Simulation summary

AgPd in I41/amd | LAK (remark: doubtful) | mean carrier speed at the Fermi energy 6.187 10⁵ m/s
BaAuZn2 in R3m | r²SCAN+SOC | mean atomic volume 25 Å^3/atom